Computed values

Crystal & Symmetry & System & Theory & Result & lab value \\
\hline
CaSnAs2O8 & C2/m & - & hybrid DFT (HSE06) & density 4.376 g/cm³; nearest-neighbor distance averaged over all atoms 1.755 Å; lattice constant a 8.250 Å; b 5.532 Å; c 7.261 Å; conventional unit-cell parameter β 90.60 degrees & - \\
MoCoRh5In & Pmmm & - & DFT (r2SCAN) & density 11.37 g/cm³; nearest-neighbor distance averaged over all atoms 2.674 Å; lattice constant a 3.735 Å; b 5.500 Å; c 5.575 Å; ⟨d$_{NN}$⟩ (In site, 12-fold coordination) 2.762 Å & - \\
ZrAgZn & P-6m2 & - & DFT (r2SCAN) & density 8.259 g/cm³; nearest-neighbor distance averaged over all atoms 2.738 Å; lattice constant a 4.600 Å; c 2.901 Å; ⟨d$_{NN}$⟩ (Zn site, 3-fold coordination) 2.656 Å & - \\
Au2In & Fd-3m & - & DFT (r2SCAN) & density 13.85 g/cm³; nearest-neighbor distance averaged over all atoms 2.944 Å; lattice constant a 7.873 Å; ⟨d$_{NN}$⟩ (Au site, 6-fold coordination) 2.783 Å & - \\
VTa$_{2}$Nb$_{2}$ & C2/m, #12 & - & DFT (r2SCAN) & density 11.59 g/cm³; nearest-neighbor distance averaged over all atoms 2.751 Å; lattice constant a 13.29 Å; b 4.582 Å; c 2.846 Å; conventional unit-cell parameter β 98.04 degrees & - \\
Be2Zn2Se3Te & R3m & - & DFT (r2SCAN) & density 4.986 g/cm³; nearest-neighbor distance averaged over all atoms 2.330 Å; lattice constant a 3.918 Å; c 38.58 Å; ⟨d$_{NN}$⟩ (Be site, 4-fold coordination) 2.325 Å & - \\
Ti$_{4}$LiCu & Cmmm, #65 & - & DFT (r2SCAN) & density 4.620 g/cm³; nearest-neighbor distance averaged over all atoms 2.748 Å; lattice constant a 4.137 Å; b 10.98 Å; c 4.145 Å; mean first-shell distance at the Ti site 2.853 Å & - \\
HfW$_{2}$N & P4/nmm, #129 & - & DFT (r2SCAN) & density 16.74 g/cm³; nearest-neighbor distance averaged over all atoms 2.336 Å; lattice constant a 3.182 Å; c 10.97 Å; mean first-shell distance at the W site 2.721 Å & - \\
Ti5Mo & Cmmm & - & DFT (r2SCAN) & density 5.489 g/cm³; nearest-neighbor distance averaged over all atoms 2.687 Å; lattice constant a 4.574 Å; b 14.07 Å; c 3.153 Å; ⟨d$_{NN}$⟩ (Ti site, 14-fold coordination) 3.009 Å & - \\
ordered Sr$_{1.75}$Ca$_{0.25}$As & C2/m, #12 & - & DFT (r2SCAN) & density 4.096 g/cm³; nearest-neighbor distance averaged over all atoms 3.182 Å; lattice constant a 6.793 Å; b 16.76 Å; c 6.787 Å; conventional unit-cell parameter β 90.06 degrees & - \\
NbPtCu$_{4}$ & F-43m, #216 & -0.8% biaxial strain in the (110) plane & DFT (r2SCAN) & density 11.78 g/cm³; nearest-neighbor distance averaged over all atoms 2.507 Å; shortest Pt–neighbor distance in the first coordination shell 2.779 Å; maximum first-shell Pt–neighbour separation r$_{max}$ 2.935 Å; relative change in the (110) interplanar spacing 0.715 % & - \\
In2AgSn2 & P3m1 & - & DFT (r2SCAN) & density 7.237 g/cm³; nearest-neighbor distance averaged over all atoms 2.893 Å; lattice constant a 4.510 Å; c 7.491 Å; ⟨d$_{NN}$⟩ (In site, 11-fold coordination) 3.390 Å & - \\
Ag$_{2}$MgGeS$_{2}$Te$_{2}$ & Fmm2, #42 & - & DFT (r2SCAN) & density 4.898 g/cm³; nearest-neighbor distance averaged over all atoms 2.450 Å; lattice constant a 8.221 Å; b 8.636 Å; c 12.07 Å; ⟨d$_{NN}$⟩ (Mg site, 4-fold coordination) 2.671 Å & - \\
TaSi$_{4}$GeC$_{4}$ & Cm, #8 & - & DFT (r2SCAN) & density 5.444 g/cm³; nearest-neighbor distance averaged over all atoms 1.941 Å; lattice constant a 17.21 Å; b 3.139 Å; c 4.837 Å; conventional unit-cell parameter β 104.8 degrees & - \\
KAgSnCl$_{6}$ & P312, #149 & - & hybrid DFT (HSE06) & density 2.848 g/cm³; nearest-neighbor distance averaged over all atoms 2.571 Å; lattice constant a 6.894 Å; c 6.775 Å; ⟨d$_{NN}$⟩ (K site, 6-fold coordination) 3.211 Å & - \\
Ti$_{2}$Sn$_{3}$S$_{4}$Se$_{6}$ & P3m1, #156 & - & r²SCAN+D3(BJ) & density 4.990 g/cm³; nearest-neighbor distance averaged over all atoms 2.586 Å; lattice constant a 3.665 Å; c 30.15 Å; ⟨d$_{NN}$⟩ (Ti site, 6-fold coordination) 2.528 Å & - \\
KCrO$_{2}$ & Cmcm, #63 & - & DFT (PBEsol) & density 4.388 g/cm³; nearest-neighbor distance averaged over all atoms 2.163 Å; lattice constant a 3.044 Å; b 5.196 Å; c 11.78 Å; ⟨d$_{NN}$⟩ (K site, 2-fold coordination) 2.599 Å & - \\
HgMg3Te2Se2 & Amm2 & - & DFT (r2SCAN) & density 4.679 g/cm³; nearest-neighbor distance averaged over all atoms 2.658 Å; lattice constant a 4.440 Å; b 8.844 Å; c 12.41 Å; Te–neighbour distance averaged over the 4 closest atoms 2.781 Å & - \\
YAgSn & F-43m, #216 & - & DFT (PBEsol) & density 7.148 g/cm³; nearest-neighbor distance averaged over all atoms 2.877 Å; lattice constant a 6.643 Å; ⟨d$_{NN}$⟩ (Y site, 4-fold coordination) 2.877 Å & - \\
NaCl-type ZnTe & - & - & DFT (r2SCAN) & density 6.819 g/cm³; nearest-neighbor distance averaged over all atoms 2.864 Å; lattice constant a 5.728 Å; ⟨d$_{NN}$⟩ (Zn site, 6-fold coordination) 2.864 Å & ZnTe (sphalerite type, F-43m): density 5.641 g/cm³ (298 K, X-ray diffraction) \\
InGa$_{2}$AlSb$_{4}$ & Cm, #8 & - & DFT (r2SCAN) & density 5.229 g/cm³; nearest-neighbor distance averaged over all atoms 2.675 Å; lattice constant a 14.64 Å; b 4.417 Å; c 7.660 Å; conventional unit-cell parameter β 100.0 degrees & - \\
PtAg$_{2}$CuAl$_{4}$ & P3m1, #156 & - & DFT (r2SCAN) & density 7.621 g/cm³; nearest-neighbor distance averaged over all atoms 2.550 Å; lattice constant a 4.263 Å; c 8.060 Å; ⟨d$_{NN}$⟩ (Pt site, 11-fold coordination) 2.715 Å & - \\
Cs2CaMg2S4 & C2/m & - & DFT (r2SCAN) & density 3.140 g/cm³; nearest-neighbor distance averaged over all atoms 2.721 Å; lattice constant a 15.87 Å; b 4.177 Å; c 8.093 Å; conventional unit-cell parameter β 107.8 degrees & - \\
BaBi$_{2}$O$_{4}$ & C2/m, #12 & - & DFT (r2SCAN) & density 7.194 g/cm³; nearest-neighbor distance averaged over all atoms 2.225 Å; lattice constant a 12.62 Å; b 3.803 Å; c 6.434 Å; conventional unit-cell parameter β 112.2 degrees & - \\
NaSrCaInBr$_{6}$ & R3, #146 & - & DFT (r2SCAN) & density 3.534 g/cm³; nearest-neighbor distance averaged over all atoms 2.959 Å; lattice constant a 7.711 Å; c 20.39 Å; ⟨d$_{NN}$⟩ (Sr site, 6-fold coordination) 3.052 Å & - \\
NbS & P-6m2 & - & DFT (PBEsol) & density 6.839 g/cm³; nearest-neighbor distance averaged over all atoms 2.501 Å; lattice constant a 3.265 Å; c 3.287 Å; ⟨d$_{NN}$⟩ (S site, 6-fold coordination) 2.501 Å & a = 3.32, c = 3.23 Å (WC type, S-poor, in equilibrium with Nb, X-ray powder diffraction) \\
LuSnSbO$_{6}$ & P312, #149 & - & DFT (r2SCAN) & density 7.424 g/cm³; nearest-neighbor distance averaged over all atoms 2.030 Å; lattice constant a 5.273 Å; c 4.750 Å; ⟨d$_{NN}$⟩ (Sn site, 6-fold coordination) 2.064 Å & - \\
BeOsGe & I4mm, #107 & - & DFT (r2SCAN) & density 12.40 g/cm³; nearest-neighbor distance averaged over all atoms 2.487 Å; lattice constant a 3.051 Å; c 7.823 Å; ⟨d$_{NN}$⟩ (Ge site, 10-fold coordination) 2.550 Å & - \\
ordered W$_{0.5}$Mo$_{0.5}$Te$_{2}$ & R3m, #160 & - & r²SCAN+rVV10 & density 8.455 g/cm³; nearest-neighbor distance averaged over all atoms 2.722 Å; lattice constant a 3.545 Å; c 42.79 Å; ⟨d$_{NN}$⟩ (Te site, 3-fold coordination) 2.722 Å & - \\
Ir$_{3}$Li & P4/mmm, #123 & - & DFT (r2SCAN) & density 17.59 g/cm³; nearest-neighbor distance averaged over all atoms 2.679 Å; lattice constant a 2.704 Å; c 7.534 Å; ⟨d$_{NN}$⟩ (Li site, 12-fold coordination) 2.698 Å & - \\
BiSbTe3 & Cm & - & r²SCAN+D3(BJ) & density 6.913 g/cm³; nearest-neighbor distance averaged over all atoms 3.035 Å; lattice constant a 21.39 Å; b 4.317 Å; c 7.476 Å; conventional unit-cell parameter β 96.68 degrees & - \\
Sr$_{3}$Ag$_{2}$Sn$_{2}$P$_{4}$ & P-3m1, #164 & - & DFT (PBEsol) & density 5.347 g/cm³; nearest-neighbor distance averaged over all atoms 2.791 Å; lattice constant a 4.589 Å; c 14.31 Å; ⟨d$_{NN}$⟩ (Sn site, 4-fold coordination) 2.654 Å & - \\